Crystal; Space group; Case; observed; Functional; Remark; Result
IrP3O9(01-1) slab; P-1, no. 2; top layer O, then P; -; r²SCAN; -; electron work function 7.84 eV
NiBi (nickel bismuthide); Cmcm, no. 63; V_Ni^0 defect, μ_Ni at the Ni-rich limit; -; r²SCAN; -; "defect formation energy without geometry optimisation -0.24 eV; change in total magnetization 0.0 Bohr magnetons"
zinc-blende GaP; F-43m; Zn on Ga's site; "GaP (F-43m): defect level above the valence band 70 meV (for Zn, acceptor, isolated, approximate); GaP (zincblende, F-43m): defect level above the valence band 0.0697 eV (for Zn, acceptor, Ga site)"; HSE; -; "(−1/0) level relative to the valence band maximum 0.06 eV; (−1/0) level's depth below the conduction band minimum 2.21 eV"
hexagonal lanthanum oxide; -; Si_i defect; -; DD-RSH-CAM; further charges may be stable; "(+2/+4) level relative to the valence band maximum 4.16 eV; (+2/+4) level's depth below the conduction band minimum 2.14 eV; (0/+2) level relative to the valence band maximum 5.06 eV; (0/+2) level's depth below the conduction band minimum 1.23 eV"
brannerite-type CuV2O6; C2/m; neutral V vacancy, V-rich; -; r²SCAN; -; "defect formation energy without geometry optimisation 16.17 eV; change in total magnetization 1 Bohr magnetons"
BaGa2Si2O8(11-1) slab; C2/c, no. 15; top layer O, then GaSi, 2 O and 4 O, from the bulk band edges; -; r²SCAN; -; E_vac − E_VBM 7.06 eV
LaNbO4; I41/a; neutral La vacancy, La-rich; -; r²SCAN; -; "defect formation energy without geometry optimisation 17.08 eV; change in total magnetization 1 Bohr magnetons"
Fe2AlB2; Cmmm; dilute Cu solute; -; r²SCAN; "it replaces Al; with a chemical potential of -0.51 eV for the replaced atom"; solution energy referenced to the solute's elemental chemical potential 0.62 eV
BaAg2S2; P-3m1; S vacancy; -; DD-RSH-CAM; further charges may be stable; "(0/+2) level relative to the valence band maximum 1.40 eV; (0/+2) level's depth below the conduction band minimum 1.01 eV"
PbTi2O6(10-1) slab; C2/m, no. 12; top layer O, then O and Ti, from the bulk band edges; -; HSE; -; E_vac − E_VBM 8.20 eV
MnIrO6; C2, no. 5; -; -; HSE; -; calculated monolayer band gap 1.66 eV
NbPtSi(100) slab; Pnma, no. 62; top layer Nb, then Pt; -; r²SCAN; -; change in distance of the outermost Nb atoms from the slab midplane on relaxation -0.38 Å
CuZn3InS5; P1, no. 1; Sn_In defect, Wyckoff position 1a (1.0, 0.6, 0.2); -; r2SCAN with HSE06 band edges; -; emission FWHM at 300 K for hole capture in charge state 0 0.42 eV
CdZn3Se4; P-43m, no. 215; V_Cd defect; -; r2SCAN with HSE06 band edges; further charges may be stable; "no. of unpaired e⁻ (charge +2) 0.00; no. of unpaired e⁻ (charge 0) 0.00; no. of unpaired e⁻ (charge -1) 1; no. of unpaired e⁻ (charge -2) 0.00"
Hg2As3Br; C2/c, no. 15; excess electron self-trapped as a small polaron; -; r2SCAN+rVV10; no self-trapped carrier was found; energy gain of the trapped state over the delocalized state 0.00 eV
monoclinic hafnium oxide; -; Ta_Hf-S_O complex; -; HSE; "some electrons of S_O–Ta_Hf(-2) may be the host's own; a level of S_O–Ta_Hf may be missing"; binding energy of the complex (Fermi energy at the conduction band edge, positive means attraction) 0.63 eV